Simulation summary

When ScCrFe in C2/m is calculated with r2SCAN meta-GGA, the worst-axis ρ0λ is 22.1 ×10⁻¹⁶ Ω m² and the spin polarisation of the current is 27 %.
We ran r2SCAN meta-GGA on PdPt2Zn8 in Immm and found that its intensity reflection coefficient at 450 nm is 50 %, its intensity reflection coefficient at 550 nm is 68 %, its intensity reflection coefficient at 633 nm is 75 % and its intensity reflection coefficient at 650 nm is 75 %.
When ScPtAu2 in I4/mmm is calculated with r2SCAN meta-GGA, the volume-specific absorption cross-section σ_abs/V of a small sphere in H₂O (400–700 nm) is 9.5 μm²/μm³ and the volume-specific absorption cross-section σ_abs/V of a small sphere in H₂O (700–1350 nm) is 5.7 μm²/μm³.
When C24H32Cl4N8O2Pt in P-1 is calculated with r2SCAN+rVV10, the average volume per atom is 11 Å³/atom.
When Y2ScZrP4 in P2/m is calculated with r2SCAN meta-GGA, the real part of the dielectric function at 633 nm is 9.7 and the imaginary part of the dielectric constant at a wavelength of 633 nm is 8.9.
When Sr2Mg3Ag in R-3m is calculated with r2SCAN meta-GGA, the ε2^inter(3 eV) is 3.3 and the ε2^inter(5 eV) is 3.1.
We ran r2SCAN+U+rVV10 shifted to the HSE06 gap on TlFe2PdBr8 in Cm and found that its refractive index in the long-wavelength limit is 2.26, its optical dielectric constant is 5.09, its refractive index at a wavelength of 589 nm is 2.65, its long-wavelength Δn is 0.022, its optical birefringence at 589 nm is 0.286 and its optical absorption edge at 1 μm⁻¹ (direct transitions only) is 1.59 eV.
We ran r2SCAN meta-GGA on V12AlSb3 in Pmmm and found that its free-carrier plasma frequency is 2.32 eV, its Fermi-surface rms average of vF is 1.85 ×10⁵ m/s, its ρ0 × λ is 18.6 ×10⁻¹⁶ Ω m², its minimum plasma frequency is 2.15 eV, its maximum Drude plasma frequency is 2.49 eV and its ρ0λ along the best axis is 16.9 ×10⁻¹⁶ Ω m².